DFT-r2SCAN predicts that MgGa2Se2Te2 in C2 (remark: without LO-TO splitting) has an ω_max(Γ) of 268 1/cm.

DFT-PBEsol predicts that In3BPSb3 in R3m (on the lattice of In3BAsSb3) (remark: without LO-TO splitting) has an ω_max(Γ) of 517 1/cm.

SevenNet-0 (machine-learned potential) predicts that Ru2Ti in Fd-3m, cubic (remark: without LO-TO splitting) has an ω_max(Γ) of 416 1/cm.

BEEF-vdW predicts that HfLi2P2 in P-3m1, trigonal (remark: doubtful: the pseudopotential, basis or grid may have caused an error; without LO-TO splitting) has an ω_max(Γ) of 371 1/cm.

DFT-PBEsol gives AgScMg2 in F-43m, cubic (remark: without LO-TO splitting) an ω_max(Γ) of 275 1/cm.

PET-OMAD-S (machine-learned potential) predicts that molybdenum tetraboride in P6_3/mmc, hexagonal (remark: without LO-TO splitting) has an ω_max(Γ) of 930 1/cm.

DFT-PBEsol predicts that PtCo5 in Cmmm, orthorhombic (remark: without LO-TO splitting) has an ω_max(Γ) of 276 1/cm.

r2SCAN+D3(BJ) gives GaPS2Se2 in C2, monoclinic (same cell size and shape as InPS2Se2) (remark: without LO-TO splitting) an ω_max(Γ) of 520 1/cm.

MACE-MPA-0 (machine-learned potential) predicts that ordered PdIn0.5Ga0.5 in P4/mmm, tetragonal (remark: without LO-TO splitting) has an ω_max(Γ) of 158 1/cm.

PET-OMAD-S (machine-learned potential) predicts that ordered Mg0.5Zn0.5Te in I-42d, tetragonal (+1% (110) biaxial strain) (remark: without LO-TO splitting) has an ω_max(Γ) of 251 1/cm.

DFT-PBEsol predicts that Hf4InSnN2 in P-6m2 (remark: without LO-TO splitting) has an ω_max(Γ) of 538 1/cm.

DFT-PBEsol predicts that NiW2B2 in Immm, orthorhombic (remark: without LO-TO splitting) has an ω_max(Γ) of 651 1/cm.